Simulation summary

B2 CuSc (space group Pm-3m) was studied in GGA-PBE, where its density of states within about 0.2 eV of the Fermi energy equals 0.693 states/eV per atom and its average vF equals 4.804 10⁵ m/s. Within DFT-LDA, Bi2Se2ICl (space group Pmn21) (remark: doubtful: it includes the strain energy of another functional's geometry) is found to have a ΔEf of -0.6 eV/atom. LaYH6O6 (space group P-6) was studied in MACE-MPA-0 (machine-learned potential) (remark: doubtful: the cell is unstable against strain in DFT), where its G_VRH equals 11.87 GPa, its Young's modulus (Voigt–Reuss–Hill average) equals 33.66 GPa, its elastic constant C11 equals 93.03 GPa, its elastic constant C12 equals 43.87 GPa, its elastic constant C13 equals 50.94 GPa and its elastic constant C33 equals 152.8 GPa. Within PW91, a freestanding sheet of GeSe (strained -1% along both in-plane axes) is found to have an E_vac − E_VBM of 4.6 eV.